C (Fd-3m), carbon recoil atom, 4-fold coordinated by C, 184 atoms in the cell, 0 K, knock-on direction ≈3° from [110] and 37° from an outward bond vector, C atom 2.5 Å ahead and 0.1 Å off that line, one run with recoil energy 61.6 eV
functional: HSE06 on r²SCAN geometries
remark: not checked against measurements
maximum potential energy along the trajectory relative to the perfect crystal: 53.70 eV

non-crystalline Ga2O3, O atom (bonded to 3 Ga; 3.35 Å from the defect) at an O vacancy holding one H (charge +1; as H on metal; the missing O was bonded to 3 Ga; nearest metals Ga at 1.7 Å, Ga at 1.8 Å, Ga at 2.4 Å, Ga at 3.0 Å and Ga at 3.1 Å)
functional: HSE06 on r²SCAN geometries
remark: such values missed their lab check; a learned potential made the glass; includes a lasting rearrangement of the glass
¹⁷O quadrupolar coupling constant C_Q: 4.16 MHz

(benzene)(1,3-cyclohexadiene)ruthenium adsorbed on hydroxylated monoclinic ZrO2(-111), with 4.5 bridging OH per nm², associative (non-dissociative) adsorption at 0.75 nm⁻²
functional: r²SCAN+rVV10
remark: not checked against measurements
adsorption energy, defined as E(adsorbate/surface) − E(surface) − E(free adsorbate): -0.96 eV

isolated C⁰–Pd⁰ atom pair, zero of energy at infinitely separated atoms, lowest electronic state obtained
functional: scalar-relativistic MP2
remark: not checked against measurements
pair interaction energy at an interatomic distance of 1 Å: 28.81 eV
pair interaction energy at an interatomic distance of 1.1 Å: 14.40 eV
pair interaction energy at an interatomic distance of 1.2 Å: 5.800 eV
pair interaction energy at an interatomic distance of 1.3 Å: 0.596 eV
pair interaction energy at an interatomic distance of 1.4 Å: -2.436 eV
pair interaction energy at an interatomic distance of 1.5 Å: -3.919 eV

isolated He⁰–Mg⁰ atom pair, zero of energy at infinitely separated atoms, lowest electronic state obtained
functional: scalar-relativistic r²SCAN
remark: not checked against measurements
pair interaction energy at an interatomic distance of 0.25 Å: 395.3 eV
pair interaction energy at an interatomic distance of 0.3 Å: 273.1 eV
pair interaction energy at an interatomic distance of 0.35 Å: 200.1 eV
pair interaction energy at an interatomic distance of 0.4 Å: 153.8 eV
pair interaction energy at an interatomic distance of 0.45 Å: 122.3 eV
pair interaction energy at an interatomic distance of 0.5 Å: 98.36 eV

β-Si3N4(0001) with surface group densities of 6.0 nm⁻² for OH and 6.0 nm⁻² for NH, etch step (*N)2(*NH)Si(OH) + HF(g) → (*N)2SiF(OH)···*NH2 (HF adding across the Si-N back bond (to *NH)), computational cell spanning 1.50 nm² in the surface plane
functional: HSE06-D3(BJ)//r²SCAN+rVV10
remark: not checked against measurements; the surface is metastable, as it has a lower form
pre-reaction adsorption energy (negative = favorable): -0.52 eV
ΔE_rxn from isolated reactants to product: 0.50 eV

gas-phase reaction BCl3 + NH3 → BCl2(NH2) + HCl
functional: transition-state theory on r²SCAN-D4//PBE0-D3(BJ)
remark: not checked against measurements; the barrier from the reactants' complex may be much higher
log10 k_eff (s⁻¹) per molecule at 100 Pa co-reactant pressure and 200 °C: 2.1
log10 k_eff (s⁻¹) per molecule at 100 Pa co-reactant pressure and 300 °C: 2.2
log10 k_eff (s⁻¹) per molecule at 100 Pa co-reactant pressure and 400 °C: 2.4

CH3C(CH2)CH3 adsorbed on Si-terminated tetragonal WSi2(112)
functional: rev-vdW-DF2
remark: this method missed its lab check
energy of adsorption (negative = exothermic): -1.26 eV
E_form using CH4 gas and H2 gas as references: 2.04 eV

zinc-blende GaAs, Cr_Ga center, N↑ − N↓ equivalent to 2 μB at q = +1 and 3 μB at q = 0
functional: DD-r²SCAN
remark: may be a broken-symmetry spin state
mass-weighted lattice relaxation ΔQ between the +1 and 0 charge states: 2.51 amu^½ Å
maximum atomic displacement between charge states +1 and 0: 0.13 Å

amorphous HfO2 with 6.7 OH groups/nm², C atom (bonded to 2 H, C and S) of intact adsorbed EtSH, coverage 0.84 × 10¹⁴ cm⁻²
functional: r²SCAN ΔSCF on r²SCAN+rVV10 geometries
remark: its lab check passed, but had no case like this; one small patch, and a learned potential made the glass
C 1s core ionization energy (relative to the vacuum level of the surface with no adsorbate, calibrated using one experimental peak): 290.41 eV

short-circuited RuAl/BaTiO3/RuAl (001) heterostructure with Ru-terminated RuAl and with BaTiO3 in the tetragonal P4mm phase, tFE = 17 cation layers, BaO-terminated, RuAl (CsCl type) strained to the FE lattice, sharp interfaces, single domain, layer index starting at the interface at the tail of P
functional: r²SCAN+rVV10
remark: not checked against measurements; the electrode is strained by up to 5.9%
out-of-plane polar cation–anion displacement in cation layer 13: 0.10 Å
out-of-plane polar cation–anion displacement in cation layer 14: 0.12 Å
out-of-plane polar cation–anion displacement in cation layer 15: 0.09 Å
out-of-plane polar cation–anion displacement in cation layer 16: 0.12 Å
out-of-plane polar cation–anion displacement in cation layer 17: -0.04 Å

otherwise H-terminated Ge(001)-(2×1), reaction SiHCl3(g) → SiCl3* + H* (dissociative adsorption) at the two atoms of one dimer (bare Ge and bare Ge), cell cross-section 2.56 nm² parallel to the surface
functional: transition-state theory on rev-vdW-DF2//r²SCAN+rVV10
remark: r2SCAN+rVV10 missed its lab check on barriers
log10 of the reaction rate per free site in s⁻¹ from the gas at 1 Torr and 300 °C: -1.4
log10 of the reaction rate per free site in s⁻¹ from the gas at 1 Torr and 400 °C: -1.0
log10 of the reaction rate per free site in s⁻¹ from the gas at 1 Torr and 500 °C: -0.7
base-10 logarithm of the rate constant (s⁻¹) at 300 °C, with the adsorbed state as the initial state: 6.8
base-10 logarithm of the rate constant (s⁻¹) at 400 °C, with the adsorbed state as the initial state: 7.5
base-10 logarithm of the rate constant (s⁻¹) at 500 °C, with the adsorbed state as the initial state: 8.1